{"compound": "rhombohedral GaAl₆N₇", "space_group": "R3m", "system": "under 20 GPa", "method": "r2SCAN", "m_h* (harmonic average over directions) [m₀]": 0.741}
{"compound": "monoclinic Cd₄HfSnO₈", "space_group": "P2/m", "method": "PBEsol", "remark": "doubtful", "m_h* (harmonic average over directions) [m₀]": 1.687}
{"compound": "trigonal Ga₂AlN₃", "space_group": "P3m1", "system": "under 4 GPa", "method": "PBEsol", "m_h* (harmonic average over directions) [m₀]": 0.621}
{"compound": "Cu2PbO2", "space_group": "C2/c", "system": "-2.25% biaxial strain in the (010) plane", "method": "LDA", "remark": "doubtful", "m_h* (harmonic average over directions) [m₀]": 1.123}
{"compound": "cubic ordered Ba₀.₅Sr₀.₅F₂", "space_group": "Fd3̄m", "method": "PBE", "remark": "doubtful", "m_h* (harmonic average over directions) [m₀]": 4.271}
{"compound": "tetragonal ordered Zr₀.₅Ti₀.₅O₂", "space_group": "P4̄m2", "system": "under 6 GPa", "method": "PBE", "remark": "doubtful", "m_h* (harmonic average over directions) [m₀]": 1.192}
{"compound": "triclinic TiSi₂GeO₈", "space_group": "P1̄", "method": "LDA", "m_h* (harmonic average over directions) [m₀]": 1.476}
{"compound": "rhombohedral ScAlO₃", "space_group": "R3", "system": "71% unlike-species pairs, R3 ordering", "method": "PBE", "m_h* (harmonic average over directions) [m₀]": 1.200}